CaBi4O6Br2 (I4/mmm, tetragonal); HSE06+D3(BJ); Hill-averaged shear modulus G_H: 38.21 GPa; Hill-averaged Young's modulus: 93.87 GPa; elastic modulus C11: 149.8 GPa; elastic modulus C12: 88.28 GPa; elastic modulus C13: 28.56 GPa; elastic modulus C33: 47.69 GPa
NaFeHfTe4 (Cm); DFT-PBEsol; average volume per atom: 27 Å³/atom
NbPt3 (Pm-3m); DFT-PBEsol; elastic modulus C44: 98.44 GPa; ν_H: 0.355; longitudinal sound velocity v_l (polycrystalline): 4.682 km s⁻¹; transverse elastic wave velocity in the polycrystal: 2.218 km s⁻¹; Debye temperature from elastic wave velocities: 298.6 K
NaNbO2 (P-6m2, hexagonal); PBEsol+DMFT; largest persistent d-electron local moment in the paramagnet: 0.047 μ_B; max. d-shell μ_inst: 1.508 μ_B
SnSb2O6 (C2/c, monoclinic), ε_biax = -0.8% in the (001) plane; DFT (r2SCAN); E_strained − E_unstrained: 1.424 meV/atom; average in-plane stress (tensile positive): -1.964 GPa
RbZnAuTe2 (Cmme), -2.4% biaxial strain in the (010) plane; CHGNet 0.3.0 (machine-learned potential); average volume per atom: 35 Å³/atom
CuAlOTe (P4/nmm); DFT-PBEsol; electronic DOS in a window of about ±0.2 eV centered on the Fermi energy: 0.410 states/eV per atom
K2CaI4 (I4/mmm); DFT-PBEsol; ΔH_f: -1.7 eV per atom
SrSbVO5 (P-1, triclinic), ε_biax = -1% in the (100) plane; DFT (r2SCAN); average volume per atom: 16 Å³/atom
HfZr3Ti3Mg (P3m1, trigonal); DFT-PBEsol; ΔH_f: 0.1 eV per atom
Sr6FeCoC8 (P-1, triclinic); DFT-PBEsol; ΔH_f: 0.0 eV per atom
BaLaNO (R3m), -2.4% biaxial strain in the (0001) plane; hybrid DFT (HSE06); calculated lowest direct band-gap energy E_dir: 1.759 eV; harmonic average of the effective mass of holes over crystal directions: 0.977 m_e
wurtzite InSb; BLYP; ΔH_f: -0.2 eV per atom [measured: InSb (zincblende, F-43m): formation enthalpy = -30.5 kJ/mol (300 K)]
AuIn2SnBi (P3m1, trigonal), +3% (0001) biaxial strain, out-of-plane dimension fixed; HSE12s; calculated energy band gap: 0.0 eV
RuCuZn2 (R-3m, rhombohedral); DFT-PBEsol; ΔH_f: 0.0 eV per atom
Cs2Eu2PAs (P4mm, tetragonal); DFT-PBEsol; average volume per atom: 36 Å³/atom